Calculated properties

Calculations on holes in magnesium scandium niobium oxide (Mg₂ScNbO₆) (R3) with r2SCAN + spin-orbit coupling yield a peak τ-scaled power factor σS²/τ at room temperature of 20 ×10¹⁰ W/(m K² s), a peak τ-scaled power factor σS²/τ at 600 K of 27 ×10¹⁰ W/(m K² s) and a peak τ-scaled power factor σS²/τ at 900 K of 27 ×10¹⁰ W/(m K² s).
Experiment gives Ba3GeO5 (tetragonal) a density of 5.79 g/cm³. Calculations on Ba₃GeO₅ (R3m) with DFT-r2SCAN yield an E_above_hull of 51 meV/atom, a cohesion energy of 5.38 eV per atom and a density of 5.39 g/cm³.
With r2SCAN + spin-orbit coupling, we obtain for electrons in rhombohedral NaAsF₆ (R3̄) a Seebeck coefficient (1e+18 cm⁻³ doping, 300 K) of -487 μV K⁻¹, a Seebeck coefficient (1e+19 cm⁻³ doping, 300 K) of -291 μV K⁻¹, a Seebeck coefficient (1e+20 cm⁻³ doping, 300 K) of -119 μV K⁻¹ and a Seebeck coefficient (1e+21 cm⁻³ doping, 300 K) of -30 μV K⁻¹.
Calculations on holes in Sc₂Se₂S (C2/m) with HSE06 + spin-orbit coupling yield a peak τ-scaled power factor σS²/τ at room temperature of 4.9 ×10¹⁰ W/(m K² s), a peak τ-scaled power factor σS²/τ at 600 K of 13 ×10¹⁰ W/(m K² s) and a peak τ-scaled power factor σS²/τ at 900 K of 27 ×10¹⁰ W/(m K² s).
Calculations on yttrium zirconium nitride (Y₂ZrN₃) (P3̄m1) with DFT-r2SCAN yield a phonon cutoff energy of 70 meV.
With DFT-r2SCAN, we obtain for Ag₂AlBS₄ (I4̄) a highest thickness-shear piezoelectric coupling K² of 8.2 %, a maximum effective transverse piezoelectric coefficient e31,f of 0.51 C m⁻² and a largest piezoelectric energy harvesting (PEH) figure of merit of 3.4 GPa.
With r2SCAN+rVV10, we obtain for RbLiSe (P4/nmm) an E_above_hull of 0.0 meV/atom, a cohesion energy of 3.11 eV per atom and a density of 3.65 g/cm³.
With DFT-r2SCAN, we obtain for τ7-Fe₂Al₃Si₃ (evaluated at temperature T = 600 K) a median mean free path of heat carriers of 18 nm, a v_median of heat-carrying phonons of 4.2 km s⁻¹ and a median heat-carrier lifetime of 3.6 ps.